Computed values

layered perovskite Sr2Nb2O7 [No. 36], -1.5% biaxial strain in the (100) plane, other dimensions held by r²SCAN -> calculated Eg^dir 3.323 eV; vs measured: unstrained Sr2Nb2O7 (layered perovskite, Cmc21): band gap = 3.9 eV
θ-Al2O3 [C2/m], +1.6% uniaxial strain along [010] by BLYP+D3(BJ) -> calculated Eg^dir 5.276 eV; vs measured: unstrained Al2O3 (α (corundum), R-3c): band gap = 9.0 eV (approximate value)
MgSr2TeO6 [No. 123], at 6 GPa by HSE03 -> calculated Eg^dir 0.632 eV
GaB3N3As [Cm], at 2 GPa by HSE06@PBE -> calculated Eg^dir 1.251 eV
loellingite FeAs2 by GW (G0W0 from PBE) -> calculated Eg^dir 0.666 eV
PbSnBr4, sheet by SCAN -> calculated Eg^dir 2.942 eV
beta-Ga2O3 [No. 12], +3% biaxial strain in the (001) plane by r²SCAN -> calculated Eg^dir 2.128 eV; vs measured: unstrained Ga2O3 (β, C2/m): smallest direct gap = 4.9 eV (ARPES)
SnSeS, sheet, +3% biaxial strain in its plane by RPBE -> calculated Eg^dir 1.155 eV
ordered Ga0.75Al0.25Sb [No. 156], +1.5% shear strain between [1-100] and [11-20] by r²SCAN -> calculated Eg^dir 0.375 eV
ordered Sn0.5Si0.5C [No. 115], +0.5% biaxial strain in the (100) plane by HSE06@PBE -> calculated Eg^dir 2.813 eV
HfSiC2 [P3m1] by LAK -> calculated Eg^dir 1.515 eV
Al3P2As [No. 8], on the lattice of Ga3P2As by HSE06@PBE -> calculated Eg^dir 2.701 eV
ordered TlCl0.5Br0.5 [No. 99], on the lattice of Cs2ClBr by HSEsol -> calculated Eg^dir 3.510 eV
tetragonal BaTiO3 [No. 99], +0.75% biaxial strain in the (100) plane by GGA-PBEsol -> calculated Eg^dir 2.229 eV; vs measured: unstrained BaTiO3 (P4mm): smallest direct gap = 3.05 eV (298 K, optical absorption)
γ-HMnO2 [P21/c], at 4 GPa by WC -> calculated Eg^dir 0.855 eV
tetragonal ZrO2, +1.2% biaxial strain in the (001) plane by r²SCAN -> calculated Eg^dir 4.514 eV; vs measured: ZrO2 (tetragonal, P42/nmc): smallest direct gap = 5.87 eV (film, nanostructure, 5 nm layers in Al2O3 nanolaminate, Al2O3 absorption subtracted, optical transmission and reflection)